Calculated properties

DFT (r2SCAN) run on Pd9CuAu2 (P4/mmm) finished: bare plasma frequency ωpl = 5.66 eV, vF,rms = 4.09 ×10⁵ m/s, ρ0λ product = 8.17 ×10⁻¹⁶ Ω m², lowest free-carrier plasma energy = 5.45 eV, highest plasma frequency ωp in any direction = 5.77 eV, figure of merit ρλ along the optimal transport axis = 7.81 ×10⁻¹⁶ Ω m²
DFT (r2SCAN) run on Y3PtAl3Ge2 (P-62m) finished: nearest-neighbour Pt–Al distance = 2.66 Å, nearest-neighbour Al–Ge distance = 2.75 Å, nearest-neighbour Y–Pt distance = 2.89 Å
DFT (r2SCAN) run on CaMn3Ge2 (P63/mmc) finished: logarithmic derivative of the magnetic moment with respect to volume = 0.55, bulk modulus B = 57.7 GPa
DFT (r2SCAN) run on ZrTi3V8 (Cm) finished: magnetization M = 0.0 Bohr magnetons per atom